- NiGe (space group #129), -3% (110) biaxial strain: rVV10 lowest optical phonon at the zone centre (negative if imaginary) 99.72 cm⁻¹